First-principles data

Crystal & Space group & Case & Theory & Remark & Result \\
\hline
SrMgAg & - & (100)-cut slab, slab thickness of about 8 Å, indexed in the ordered cell, Ag atoms nearest the surface replaced with Cu & PBEsol & - & work function 3.28 eV \\
Hf$_2$WTiO$_8$ & Imm2, No. 44 & - & HSE06 & - & theoretical band gap 0.00 eV \\
Al$_3$B$_5$N$_5$P$_3$ & Cm, No. 8 & two-dimensional structure, 2 ML & r²SCAN+D3(BJ)-ATM & doubtful: the cell may not be fully relaxed & electron affinity 4.07 eV \\
Na$_2$LaYSe$_4$ & P2/m, No. 10 & point defect As$_{\mathrm{Se}}$ (next to 1 La, 3 Na and 2 Y), 1 out of 16 & r²SCAN+D3(BJ) & - & net spin moment of the cell 1 μB; largest spin moment on one atom 0.531 μB \\
LaC$_8$ & P6/mmm, No. 191 & - & WC & - & volume 11.2 Å³/atom \\
In$_2$SiS$_2$Se & P$\bar{1}$, No. 2 & two-dimensional structure, 1L & rVV10 & - & formation energy -0.42 eV/atom \\
(010)-oriented Zr$_2$TiN surface & Immm, No. 71 & 4.1-Å-thick slab & r2SCAN & - & surface energy 1.86 J/m2 \\
(100)-oriented LaIr$_2$GeP surface & P4/nmm, No. 129 & 8.3-Å-thick slab & r²SCAN+SOC & - & surface energy 1.15 J/m2 \\
RuTlOCl$_4$ & - & two-dimensional structure & HISS & - & density of states within about 0.4 eV of the Fermi level 0.299 states/eV per atom \\
(11$\bar{2}$0)-oriented SrZn$_2$In surface & R3m, No. 160 & 6.6-Å-thick slab & HSE06 & - & work function 3.37 eV \\
β-MoSi2 & P6222 & V substituting for Mo, 1 in 9 & HSE06 & - & theoretical widest gap near the Fermi level 0.371 eV; theoretical gap between filled and empty levels 0.000 eV \\
(001)-oriented alpha-gallium(II) bromide surface & Pnna, No. 52 & 15.0-Å-thick slab & PBEsol & - & electron affinity 3.92 eV \\
aluminium sulphide & R$\bar{3}$, No. 148 & neutral point defect Li$_{\mathrm{i}}$, Al-rich environment, 70 atoms per supercell & PET-OMAD-S (machine-learned potential) & - & formation energy -1.61 eV \\
Sb$_7$PS$_{12}$ & Pm, No. 6 & - & r²SCAN+D3(BJ) & - & hole mass (harmonic mean over directions) 1.093 m_e \\
Ta$_3$VCu$_2$ & Amm2, No. 38 & - & r2SCAN & - & mean distance from Ta to its 14 nearest neighbours 2.917 Å \\
LaFe$_2$PN & Cmcm, No. 63 & point defect As$_{\mathrm{P}}$, 1 out of 6 & r2SCAN & - & density of states within about 0.4 eV of the Fermi level 0.696 states/eV per atom; spin polarisation near the Fermi level -28.93 %; largest spin moment on one atom 2.407 μB \\